Relaxed structures from a DFT study of Sr on Hf's site next to interstitial Li in HfO2 (P21/c)

They can include metastable forms and reference structures, such as a clean host or a free molecule. Learned potentials proposed many of the starting structures, and made any amorphous part.

A periodic cell (Hf47LiO96Sr, charge -1), relaxed in HSE06:
145
Lattice="-4.2463 10.3485 -5.2284 4.2463 10.3485 5.2284 11.134 -5.1742 -5.2284" pbc="T T T"
Hf 7.806 7.578 -8.916
O 6.243 6.442 -7.967
O 6.684 3.929 -7.724
O 6.691 9.107 -7.716
O 8.504 1.746 -7.012
O 3.417 6.867 -7.049
O 8.538 6.928 -7.025
Hf 5.117 2.811 -6.753
Hf 5.11 7.958 -6.772
Hf -0.02 7.976 -6.733
Hf 7.347 0.218 -6.318
Hf 2.21 5.384 -6.308
Hf 7.355 5.396 -6.324
Hf 2.239 10.547 -6.32
Hf 7.217 10.562 -6.244
O 9.076 4.33 -6.054
O 9.063 9.554 -6.084
O 9.073 -0.855 -6.044
O 3.941 4.308 -6.031
O -1.22 9.487 -6.012
O 3.976 9.476 -6.025
O 5.8 1.36 -5.35
O 5.787 6.512 -5.367
O 10.893 -3.833 -5.34
O 10.909 1.328 -5.331
O 0.661 6.484 -5.308
O 10.88 6.506 -5.338
O 0.645 11.646 -5.349
O 5.723 11.689 -5.309
O 10.88 11.71 -5.299
O 6.265 3.858 -5.126
O 1.111 9.002 -5.112
O 6.256 9.015 -5.114
O 8.081 0.849 -4.418
O 8.081 6.03 -4.421
O 2.979 6.062 -4.432
O 2.952 11.172 -4.414
O 8.049 11.211 -4.403
O -2.155 11.269 -4.413
Hf 4.686 4.962 -4.151
Hf -0.457 10.13 -4.153
Hf 9.796 -0.225 -4.142
Hf 9.804 4.961 -4.145
Hf 4.666 10.115 -4.117
Hf 9.796 10.159 -4.142
Hf 9.796 15.321 -4.135
Hf 6.913 2.377 -3.715
Hf 12.019 2.374 -3.712
Hf 1.756 7.525 -3.697
Hf 6.907 7.545 -3.71
Hf 12.015 7.553 -3.696
Hf 1.8 12.691 -3.704
Hf 6.894 12.737 -3.667
Hf 12.02 12.722 -3.693
O 8.649 3.425 -3.463
O 8.648 -1.746 -3.437
O 3.5 3.463 -3.426
O -1.64 8.627 -3.423
O 3.471 8.63 -3.408
O 8.638 8.632 -3.442
O 3.548 13.721 -3.448
O 8.623 13.812 -3.413
O -1.628 13.919 -3.365
O 5.354 6.433 -2.783
O 10.439 1.241 -2.715
O 5.338 1.253 -2.734
O 0.175 6.433 -2.716
O 10.45 6.43 -2.725
O 0.184 11.61 -2.729
O 5.333 11.579 -2.708
O 10.444 11.604 -2.718
O 5.339 16.756 -2.713
O 5.97 -1.254 -2.468
O 0.676 3.938 -2.495
O 5.82 3.903 -2.536
O 10.944 3.917 -2.513
O 0.661 9.093 -2.513
O 5.819 9.074 -2.543
O 10.936 9.102 -2.51
O 0.757 14.224 -2.544
O 5.815 14.248 -2.481
Li -1.733 15.78 -2.367
O 2.523 1.699 -1.838
O 7.647 1.715 -1.818
O 12.717 1.702 -1.787
O 2.496 6.859 -1.819
O 7.65 6.911 -1.817
O 12.762 6.887 -1.811
O 2.522 12.027 -1.818
O 7.646 12.082 -1.799
Hf 4.251 2.763 -1.564
O 2.553 17.205 -1.606
Hf -0.894 2.798 -1.536
Hf 9.377 2.791 -1.548
Hf -0.895 7.974 -1.531
Hf 4.219 7.977 -1.543
Hf 9.364 7.99 -1.53
Hf -0.854 13.147 -1.537
Hf 4.228 13.149 -1.521
Hf 1.318 0.244 -1.081
Hf 1.339 5.373 -1.067
Hf 6.514 5.372 -1.125
Hf 11.574 5.391 -1.075
Hf 1.312 10.553 -1.093
Hf 6.438 10.556 -1.088
Hf 1.333 15.75 -1.077
O 8.255 4.302 -0.9
O 3.031 4.229 -0.8
O 13.279 4.299 -0.78
O 2.932 9.408 -0.787
O 8.172 9.474 -0.807
O 3.038 14.614 -0.782
O 4.814 6.397 -0.274
O 10.011 6.517 -0.11
O 5.226 9.163 -0.052
O 4.872 11.726 -0.105
O 5.414 3.762 0.041
O 0.24 3.84 0.122
O 10.52 3.827 0.106
O 0.218 9.007 0.11
O 10.507 9.026 0.095
O 0.204 14.185 0.098
O 5.374 14.209 0.121
O 0.231 19.382 0.143
O 7.204 5.811 0.741
O 12.325 6.053 0.803
O 2.047 11.23 0.795
O 7.193 11.213 0.794
O 2.093 6.006 0.853
O 2.02 16.33 0.881
Hf 3.945 4.938 0.951
Hf 8.918 4.943 1.064
Hf 3.756 10.15 1.075
Hf 8.948 10.149 1.082
Hf 3.781 15.306 1.095
Sr 6.011 7.611 1.496
Hf 11.127 7.556 1.541
Hf 6.016 12.724 1.511
O 2.584 8.618 1.815
O 2.605 13.794 1.816
O 7.973 8.683 1.895
O 4.437 11.67 2.481
O 4.216 6.264 2.621
O 4.763 9.231 2.799
Hf 3.35 8.017 3.723

A periodic cell (Hf47LiO96Sr, charge -1), relaxed in DD-r2SCAN (22% exact exchange):
145
Lattice="-4.2408 10.328 -5.2028 4.2408 10.328 5.2028 11.0645 -5.164 -5.2028" pbc="T T T"
Hf 7.736 7.567 -8.87
O 6.179 6.43 -7.92
O 6.633 3.926 -7.69
O 6.639 9.095 -7.68
O 8.425 1.768 -6.956
O 3.361 6.88 -6.991
O 8.457 6.935 -6.97
Hf 5.072 2.804 -6.717
Hf 5.064 7.942 -6.735
Hf -0.04 7.959 -6.699
Hf 7.289 0.217 -6.286
Hf 2.177 5.373 -6.274
Hf 7.296 5.383 -6.291
Hf 2.206 10.527 -6.285
Hf 7.158 10.541 -6.209
O 9.004 9.551 -6.061
O 9.024 -0.828 -6.031
O 3.919 4.326 -6.02
O 9.027 4.346 -6.04
O -1.215 9.497 -6.006
O 3.953 9.486 -6.013
O 10.814 -3.822 -5.306
O 10.831 1.33 -5.296
O 5.747 1.36 -5.316
O 0.632 6.476 -5.276
O 5.735 6.503 -5.333
O 10.8 6.5 -5.304
O 0.618 11.629 -5.316
O 5.672 11.671 -5.274
O 10.802 11.691 -5.267
O 6.224 3.849 -5.104
O 1.096 8.985 -5.09
O 6.211 8.995 -5.089
O 8.011 0.829 -4.375
O 2.933 6.03 -4.389
O 8.01 5.997 -4.375
O 2.904 11.127 -4.367
O -2.174 11.229 -4.371
O 7.979 11.172 -4.358
Hf 9.734 -0.219 -4.118
Hf 4.65 4.959 -4.129
Hf 9.742 4.957 -4.12
Hf -0.467 10.116 -4.131
Hf 4.629 10.101 -4.092
Hf 9.734 10.143 -4.118
Hf 9.734 15.295 -4.112
Hf 6.865 2.378 -3.695
Hf 11.945 2.375 -3.691
Hf 1.732 7.516 -3.677
Hf 6.859 7.536 -3.689
Hf 11.941 7.544 -3.677
Hf 1.777 12.672 -3.686
Hf 11.947 12.702 -3.675
Hf 6.844 12.717 -3.646
O 8.61 3.398 -3.462
O 3.538 13.668 -3.452
O 8.607 -1.76 -3.436
O 3.486 3.435 -3.429
O -1.63 8.59 -3.425
O 3.458 8.591 -3.41
O 8.598 8.595 -3.439
O 8.582 13.764 -3.412
O -1.625 13.878 -3.36
O 5.311 6.422 -2.762
O 10.371 1.24 -2.692
O 5.297 1.252 -2.713
O 0.157 6.42 -2.695
O 10.381 6.418 -2.702
O 0.165 11.588 -2.71
O 5.29 11.555 -2.686
O 10.376 11.582 -2.697
O 5.298 16.72 -2.689
O 5.938 -1.241 -2.457
O 0.669 3.934 -2.487
O 5.787 3.902 -2.526
O 10.888 3.913 -2.502
O 0.653 9.08 -2.503
O 5.787 9.061 -2.532
O 10.879 9.089 -2.5
O 0.747 14.202 -2.535
O 5.781 14.225 -2.471
Li -1.753 15.759 -2.375
O 2.487 1.721 -1.808
O 7.586 1.741 -1.783
O 12.64 1.712 -1.764
O 2.461 6.868 -1.79
O 7.586 6.926 -1.78
O 12.676 6.898 -1.78
O 2.484 12.03 -1.787
O 7.584 12.085 -1.765
Hf 4.224 2.757 -1.555
O 2.511 17.204 -1.569
Hf -0.896 2.793 -1.525
Hf 9.324 2.787 -1.534
Hf -0.897 7.958 -1.52
Hf 4.193 7.961 -1.533
Hf 9.313 7.973 -1.517
Hf -0.86 13.123 -1.526
Hf 4.201 13.122 -1.512
Hf 1.304 0.243 -1.075
Hf 1.325 5.362 -1.06
Hf 6.475 5.36 -1.118
Hf 11.509 5.38 -1.067
Hf 1.295 10.534 -1.086
Hf 6.401 10.534 -1.08
Hf 1.317 15.719 -1.071
O 8.232 4.33 -0.918
O 3.024 4.243 -0.812
O 13.221 4.31 -0.79
O 2.926 9.416 -0.803
O 8.146 9.485 -0.822
O 3.033 14.612 -0.798
O 4.783 6.39 -0.267
O 9.951 6.508 -0.099
O 5.202 9.146 -0.053
O 4.839 11.706 -0.097
O 5.389 3.753 0.035
O 0.242 3.833 0.12
O 10.471 3.819 0.105
O 0.22 8.991 0.107
O 10.463 9.008 0.091
O 0.207 14.159 0.094
O 5.35 14.18 0.117
O 0.235 19.344 0.139
O 7.143 5.763 0.767
O 12.248 6.022 0.822
O 2.019 11.189 0.813
O 7.141 11.164 0.818
Hf 3.931 4.932 0.949
O 2.072 5.98 0.867
O 1.993 16.277 0.898
Hf 8.876 4.94 1.065
Hf 3.74 10.136 1.073
Hf 8.908 10.133 1.081
Hf 3.763 15.281 1.092
Hf 11.072 7.548 1.535
Sr 5.986 7.6 1.487
Hf 5.987 12.704 1.506
O 2.588 8.584 1.791
O 2.609 13.748 1.79
O 7.972 8.623 1.855
O 4.413 11.647 2.477
O 4.196 6.253 2.611
O 4.751 9.218 2.783
Hf 3.345 7.999 3.705

A periodic cell (Hf47LiO96Sr, charge -1), relaxed in r2SCAN:
145
Lattice="-4.2421 10.3633 -5.2226 4.2421 10.3633 5.2226 11.0983 -5.1817 -5.2226" pbc="T T T"
Hf 7.767 7.588 -8.906
O 6.203 6.451 -7.952
O 6.664 3.94 -7.717
O 6.671 9.127 -7.708
O 8.458 1.773 -6.981
O 3.381 6.904 -7.014
O 8.49 6.959 -6.994
Hf 5.088 7.974 -6.759
Hf 5.095 2.819 -6.741
Hf -0.027 7.991 -6.721
Hf 7.314 0.223 -6.312
Hf 2.19 5.395 -6.3
Hf 7.321 5.407 -6.316
Hf 2.221 10.568 -6.311
Hf 7.181 10.581 -6.233
O 9.052 -0.832 -6.056
O 9.055 4.36 -6.066
O 9.032 9.582 -6.085
O 3.936 4.341 -6.045
O -1.211 9.528 -6.031
O 3.971 9.518 -6.037
O 5.753 6.526 -5.355
O 10.843 -3.835 -5.329
O 10.86 1.335 -5.319
O 5.766 1.366 -5.338
O 0.639 6.498 -5.298
O 10.829 6.523 -5.326
O 0.623 11.669 -5.338
O 5.689 11.712 -5.295
O 10.832 11.732 -5.289
O 6.25 3.862 -5.121
O 1.11 9.015 -5.108
O 6.238 9.026 -5.107
O 8.038 0.832 -4.389
O 2.948 6.05 -4.403
O 8.038 6.018 -4.39
O 2.92 11.165 -4.381
O 8.007 11.21 -4.373
O -2.171 11.266 -4.385
Hf 9.764 -0.225 -4.133
Hf 4.669 4.971 -4.142
Hf 9.773 4.969 -4.134
Hf -0.46 10.146 -4.145
Hf 4.648 10.13 -4.106
Hf 9.764 10.173 -4.132
Hf 9.765 15.342 -4.126
Hf 6.886 2.383 -3.71
Hf 11.976 2.379 -3.708
Hf 1.74 7.536 -3.693
Hf 6.879 7.557 -3.705
Hf 11.972 7.565 -3.692
Hf 1.785 12.711 -3.7
Hf 11.979 12.741 -3.69
Hf 6.864 12.756 -3.661
O 8.631 -1.767 -3.451
O 8.634 3.41 -3.477
O 8.621 8.625 -3.453
O 3.549 13.716 -3.467
O 3.498 3.447 -3.444
O -1.63 8.62 -3.44
O 3.47 8.62 -3.425
O 8.606 13.811 -3.427
O -1.622 13.922 -3.377
O 5.324 6.443 -2.774
O 10.394 1.244 -2.705
O 5.309 1.256 -2.725
O 0.158 6.441 -2.707
O 10.406 6.439 -2.714
O 0.166 11.627 -2.722
O 5.304 11.593 -2.698
O 10.4 11.621 -2.709
O 5.31 16.777 -2.701
O 5.961 -1.243 -2.465
O 0.678 3.948 -2.494
O 5.808 3.916 -2.533
O 10.921 3.928 -2.511
O 0.662 9.112 -2.511
O 5.809 9.092 -2.538
O 10.912 9.121 -2.508
O 0.758 14.251 -2.543
O 5.802 14.274 -2.479
Li -1.755 15.814 -2.386
O 2.497 1.727 -1.813
O 7.609 1.747 -1.789
O 12.67 1.721 -1.767
O 2.471 6.892 -1.795
O 7.608 6.949 -1.785
O 12.71 6.921 -1.785
O 2.495 12.072 -1.791
O 7.606 12.127 -1.769
Hf 4.238 2.77 -1.559
O 2.523 17.262 -1.574
Hf -0.894 2.807 -1.529
Hf 9.351 2.801 -1.539
Hf -0.895 7.99 -1.525
Hf 4.206 7.993 -1.538
Hf 9.339 8.006 -1.521
Hf -0.857 13.172 -1.53
Hf 4.215 13.172 -1.516
Hf 1.307 0.25 -1.08
Hf 1.328 5.385 -1.065
Hf 6.491 5.383 -1.124
Hf 11.535 5.404 -1.072
Hf 1.298 10.574 -1.092
Hf 6.416 10.574 -1.086
Hf 1.321 15.777 -1.075
O 8.25 4.344 -0.924
O 3.031 4.258 -0.818
O 13.25 4.326 -0.795
O 2.932 9.448 -0.809
O 8.164 9.517 -0.826
O 3.04 14.662 -0.802
O 4.79 6.413 -0.269
O 9.971 6.532 -0.101
O 5.216 9.179 -0.051
O 4.846 11.748 -0.1
O 5.407 3.765 0.037
O 0.245 3.845 0.121
O 10.499 3.831 0.106
O 0.225 9.021 0.109
O 10.49 9.039 0.094
O 0.211 14.207 0.096
O 5.367 14.228 0.12
O 0.238 19.409 0.142
O 7.161 5.785 0.769
O 12.276 6.043 0.828
O 2.024 11.227 0.818
O 7.157 11.202 0.823
O 2.076 6.001 0.871
O 2 16.335 0.903
Hf 3.942 4.944 0.953
Hf 8.896 4.953 1.07
Hf 3.747 10.167 1.078
Hf 8.929 10.164 1.087
Hf 3.772 15.328 1.099
Sr 5.994 7.623 1.494
Hf 11.093 7.569 1.54
Hf 5.997 12.743 1.51
O 2.591 8.612 1.794
O 2.61 13.795 1.795
O 7.986 8.652 1.863
O 4.415 11.686 2.484
O 4.202 6.274 2.619
O 4.76 9.249 2.796
Hf 3.347 8.031 3.723
